With ωB97M-V/SMD//B3LYP-D4 with no outer waters, we obtain for the [Ru(C2H8N2)2(OH)(H2O)]2+ cation in aqueous media (octahedral, doublet, ligand bound by 4 amine N; ligand, in any protonation state: ethylenediamine) a Wiberg bond order between ruthenium and the ligand's amine nitrogen of 0.39, a WBO(Ru–OH) of 0.73 and a Wiberg bond order between Ru and coordinated water of 0.27.